DFT results

PbHfO₄ (Cmmm, orthorhombic); DD-r2SCANH with spin-orbit coupling; excess of the smallest direct bandgap over the fundamental bandgap at the DD-r2SCANH level 0.00 eV
SrLaAlO4 (Cmcm); DD-r2SCANH with spin-orbit coupling; excess of the smallest direct bandgap over the fundamental bandgap at the DD-r2SCANH level 0.00 eV
CsCuO (Cmcm, orthorhombic); DD-r2SCANH with spin-orbit coupling; excess of the smallest direct bandgap over the fundamental bandgap at the DD-r2SCANH level 0.02 eV
NaTaO₃ (R-3, rhombohedral); DD-r2SCANH with spin-orbit coupling; excess of the smallest direct bandgap over the fundamental bandgap at the DD-r2SCANH level 0.04 eV
KNaBa₂V₂O₈ (P-3m1, trigonal); DD-r2SCANH with spin-orbit coupling; excess of the smallest direct bandgap over the fundamental bandgap at the DD-r2SCANH level 0.00 eV
TiOCl₂ (Imm2, orthorhombic); DD-r2SCANH; excess of the smallest direct bandgap over the fundamental bandgap at the DD-r2SCANH level 0.06 eV
wurtzite GaP (P6₃mc, hexagonal); DD-r2SCANH with spin-orbit coupling; excess of the smallest direct bandgap over the fundamental bandgap at the DD-r2SCANH level 0.02 eV
Mg2RhTaO6 (R3); DD-r2SCANH with spin-orbit coupling; excess of the smallest direct bandgap over the fundamental bandgap at the DD-r2SCANH level 0.05 eV
CsMgCl3 (P63/mmc); DD-r2SCANH with spin-orbit coupling; excess of the smallest direct bandgap over the fundamental bandgap at the DD-r2SCANH level 0.00 eV
TlPb2O2Br3 (C2/m); DD-r2SCANH with spin-orbit coupling; excess of the smallest direct bandgap over the fundamental bandgap at the DD-r2SCANH level 0.23 eV
Ba₃Ta₂O₈ (R-3m, rhombohedral); DD-r2SCANH with spin-orbit coupling; excess of the smallest direct bandgap over the fundamental bandgap at the DD-r2SCANH level 0.04 eV
ZrAs2O7 (P21); DD-r2SCANH with spin-orbit coupling; excess of the smallest direct bandgap over the fundamental bandgap at the DD-r2SCANH level 0.10 eV